{"compound": "SnSi5", "space_group": "I-4m2, No. 119", "method": "GFN1-xTB (tight binding)", "bulk modulus [GPa]": 81}
{"compound": "W8SiGe3", "space_group": "P422, No. 89", "method": "DFT-PBEsol", "bulk modulus [GPa]": 274}